Q: What does PBE give for LiGaS2 (lithium thiogallate) (space group R3m, rhombohedral)?
A: The lowest zone-center optical phonon frequency (negative if imaginary) is 72.95 cm-1.

Task: estimate the non-SCC DFTB (tight binding) result for wurtzite silicon carbide (starting from the wurtzite structure).
Answer: relative energy vs. the sphalerite-type polymorph 16.14 meV atom⁻¹

Task: estimate the PBEsol result for Sr4BiSb (strontium bismuth antimonide) (space group Cmcm, orthorhombic).
Answer: theoretical electronic band gap 0.00 eV

Q: What does PBE give for Cu3Zn (space group Pmmm)?
A: The theoretical electronic band gap is 0.00 eV.